According to transition-state theory on optB88-vdW//r2SCAN+rVV10, the reaction MoOCl4 → MoOCl3* + Cl* at a full inhibitor layer of 3-hexyne (bound by hexyne → C6H9* + ½ H2; 3.4 per nm²), less one molecule per cell, on clean W(110) (lateral cell area 1.48 nm², under 10 Pa of gas) (remark: not checked against measurements; from a constrained structure, not a true saddle; its electronic state is in doubt; with estimated vibrations) has a log10(net TOF / s⁻¹) at 250 °C, without competing reactions of 4.2, a log10(net TOF / s⁻¹) at 400 °C, without competing reactions of 4.1 and a log10(net TOF / s⁻¹) at 550 °C, without competing reactions of 4.1.